Compound; Symmetry; System; Method; Result
FeTi2Ga2; P4/mbm; -3% biaxial strain in the (001) plane; PBEsol+DMFT; "largest local d moment surviving at long times in the paramagnet 0.887 Bohr magnetons; maximum equal-time d-shell moment 1.974 Bohr magnetons; quasiparticle mass renormalisation 1.844"
GaAlCo2Ir2Ca4; #5; -; PBEsol+DMFT; "largest local d moment surviving at long times in the paramagnet 0.558 Bohr magnetons; maximum equal-time d-shell moment 1.439 Bohr magnetons; quasiparticle mass renormalisation 1.812"
Co3InSn2; P4mm; -; PBEsol+DMFT; "largest local d moment surviving at long times in the paramagnet 1.118 Bohr magnetons; maximum equal-time d-shell moment 1.674 Bohr magnetons; quasiparticle mass renormalisation 3.360"
FePt6Ni intermetallic; #123; +3% biaxial strain in the (001) plane; PBEsol+DMFT; "largest local d moment surviving at long times in the paramagnet 2.762 Bohr magnetons; maximum equal-time d-shell moment 2.927 Bohr magnetons"
Re4Fe2PtNi3 intermetallic; #99; -; PBEsol+DMFT; "largest local d moment surviving at long times in the paramagnet 1.677 Bohr magnetons; maximum equal-time d-shell moment 2.215 Bohr magnetons"
ReMn2Ga; Fm-3m; -; PBEsol+DMFT; "largest local d moment surviving at long times in the paramagnet 0.300 Bohr magnetons; maximum equal-time d-shell moment 1.968 Bohr magnetons; quasiparticle mass renormalisation 1.390"
Fe2AgAl3 intermetallic; #123; -; PBEsol+DMFT; "largest local d moment surviving at long times in the paramagnet 0.422 Bohr magnetons; maximum equal-time d-shell moment 1.669 Bohr magnetons; quasiparticle mass renormalisation 1.534"
copper iridium bromide CuIrBr6; #12; on the lattice of CuIrCl6; PBEsol+DMFT; "largest local d moment surviving at long times in the paramagnet 0.003 Bohr magnetons; maximum equal-time d-shell moment 0.172 Bohr magnetons; quasiparticle mass renormalisation 1.000"